Crystal	Space group	Case	Functional	Result
WMoSiGe3	Cm	-1% uniaxial strain along [100]	MACE-MPA-0 (machine-learned potential)	energy relative to the unstrained cell 1.554 meV/atom; uniaxial stress, positive in tension -3.345 GPa
InGa2AlAs4	Amm2	-1% uniaxial strain along [100]	GGA-PBEsol	energy relative to the unstrained cell 0.743 meV/atom; uniaxial stress, positive in tension -0.996 GPa
Ag2HgCl2Br2	C2	+1.12% shear strain between [001] and [010]	GGA-PBEsol	energy relative to the unstrained cell 0.056 meV/atom; shear stress 0.054 GPa
Mg2CuAlSe4	I-42m	+3% biaxial strain in the (100) plane	r2SCAN+D4+SOC	energy relative to the unstrained cell 7.731 meV/atom; mean in-plane stress, positive in tension 1.711 GPa
beta-Al2TiO5	Cmcm	-1% uniaxial strain along [001]	GGA-PBEsol	energy relative to the unstrained cell 0.774 meV/atom; uniaxial stress, positive in tension -2.470 GPa
SrMg3SnN4	Cm	+0.75% biaxial strain in the (001) plane	r²SCAN	energy relative to the unstrained cell 0.820 meV/atom; mean in-plane stress, positive in tension 1.223 GPa
CaB2SiO6	R-3	-1% biaxial strain in the (11-20) plane	MACE-MPA-0 (machine-learned potential)	energy relative to the unstrained cell 1.813 meV/atom; mean in-plane stress, positive in tension -3.046 GPa
RbNaTeCl6	P312	-2.4% uniaxial strain along [1-100]	r²SCAN	energy relative to the unstrained cell 0.551 meV/atom; uniaxial stress, positive in tension -0.218 GPa
SrSiO3	Pm-3m	-1.6% uniaxial strain along [110]	r²SCAN	energy relative to the unstrained cell 3.500 meV/atom; uniaxial stress, positive in tension -6.968 GPa
Pb3MgSe2Te2	R3m	+2% biaxial strain in the (10-10) plane	GFN1-xTB (tight binding)	energy relative to the unstrained cell 5.683 meV/atom; mean in-plane stress, positive in tension 1.714 GPa
YPdP	P63/mmc	+3% biaxial strain in the (0001) plane, other dimensions held	r²SCAN	energy relative to the unstrained cell 32.13 meV/atom; mean in-plane stress, positive in tension 8.687 GPa
K2Li2ThO4	C2/m	-1.5% biaxial strain in the (001) plane	GGA-PBEsol	energy relative to the unstrained cell 2.397 meV/atom; mean in-plane stress, positive in tension -1.600 GPa